HSE06 predicts that a neutral N self-interstitial in Hf5N6Y (C2/m, No. 12) (36 atoms per supercell) has a D(E) averaged from about 0.4 eV below to about 0.4 eV above EF of 0.195 states/eV per atom. HSE06 gives Ru incorporated on the Co sublattice in Co3Si (P63/mmc, No. 194) (site fraction 1/18) a D(E) averaged from about 0.4 eV below to about 0.4 eV above EF of 0.473 states/eV per atom.